{"formula": "HfTiSe2Te2", "sg": "P3m1", "case": "Bi substituting for Te (site 2 of 4), 1 in 12", "xc": "rVV10", "density of states within about 0.4 eV of the Fermi level [states/eV per atom]": 0.441}
{"formula": "Fe10SnSi", "sg": "C2/m", "xc": "v2-sregTM", "density of states within about 0.4 eV of the Fermi level [states/eV per atom]": 0.833, "spin polarisation near the Fermi level [%]": -17.67, "largest spin moment on one atom [μB]": 2.442}
{"formula": "LiSnS2", "sg": "R-3m, no. 166", "xc": "HSE06", "remark": "doubtful: it includes the strain energy of another functional's geometry", "formation energy [eV per atom]": -0.73}
{"formula": "Hg2ZnSeTe2(010) surface", "sg": "Cm, no. 8", "case": "6.6 Å film", "xc": "r2SCAN", "electron affinity [eV]": 4.07}
{"formula": "ScVAu4", "sg": "P4/mmm, no. 123", "xc": "PET-OMat-S (machine-learned potential)", "lowest optical phonon at the zone centre (negative if imaginary) [cm⁻¹]": 61.82}
{"formula": "AgNiSO4F", "sg": "P-1, no. 2", "case": "neutral vacancy on the F sublattice (V(F)), 32-atom cell, from the pure elements", "xc": "HSE06", "remark": "doubtful", "formation energy [eV]": 4.99}
{"formula": "Mn2CoGe", "sg": "F-43m, no. 216", "case": "Co-site Bi (Bi(Co)), 1 in 8", "xc": "r2SCAN", "remark": "doubtful: the run may have ended in a false, metastable or unconverged electronic or spin state", "lattice constant a [Å]": 6.045, "mean distance from the doped site to its 8 nearest neighbours [Å]": 2.922, "change in volume per atom [%]": 4.992}
{"formula": "TiNiAl5", "sg": "R3m, no. 160", "case": "Al-site Si (Si(Al)) (site 5 of 5), 1 in 20", "xc": "mBEEF", "density of states within about 0.4 eV of the Fermi level [states/eV per atom]": 0.465}
{"formula": "Ga6P4AsSb", "sg": "Pm, no. 6", "xc": "r2SCAN", "lattice constant a [Å]": 6.863, "lattice constant b [Å]": 3.960, "lattice constant c [Å]": 9.711}
{"formula": "Ga4AlAs3Sb2", "sg": "Cm", "case": "neutral As vacancy (next to 1 Al and 3 Ga), 30-atom cell, from the pure elements", "xc": "HSE06", "remark": "doubtful: it includes the strain energy of another functional's geometry", "formation energy [eV]": 3.96}
{"formula": "Pd2Au2Ag3(100) surface", "sg": "C2/m, no. 12", "case": "8.8 Å film", "xc": "r2SCAN+SOC", "density of states within about 0.2 eV of the Fermi level [states/eV per atom]": 0.266}
{"formula": "Ti2Ni2Zn3", "sg": "R-3m", "xc": "HSE06", "remark": "doubtful: it includes the strain energy of another functional's geometry", "formation energy [eV per atom]": -0.28}